Computed values

compound & system & method & remark & result \\
\hline
gas-phase reaction HfCl3(O2CH) → HfHCl3 + CO2 & - & r²SCAN-D4//PBE0-D3(BJ) & not checked against measurements; the saddle lies below the separated products & ΔH‡ (298 K), one step 166.0 kJ/mol \\
gas-phase reaction AlMe2(NMe2) → AlHMe2 + MeN=CH2 & - & r²SCAN-D4//PBE0-D3(BJ) & not checked against measurements; the saddle lies below the separated products & ΔH‡ (298 K), one step 146.6 kJ/mol \\
gas-phase reaction Al(CH3CH(CH3)O)(CH3)2 + Si(O)(OSiH3)3 → Al(CH3CH(CH2)O)(CH3)2 + Si(OH)(OSiH3)3 & second reactant: a molecular model of a non-bridging oxygen, which is an Si-O radical; surface modeled: silica & r²SCAN-D4//ωB97X-D3(BJ) & not checked against measurements; the saddle lies below the separated products & doublet TS enthalpy relative to isolated reactants (T = 298 K) -160.1 kJ/mol \\
gas-phase reaction AlMe2Cl + H2O → AlMe2(OH) + HCl & - & r²SCAN-D4//ωB97M-V & not checked against measurements; the saddle lies below the separated products; the reactants first form a complex; the barrier from the reactants' complex may be much higher & single-step enthalpy of the transition state relative to separated reactants at 298 K -11.0 kJ/mol \\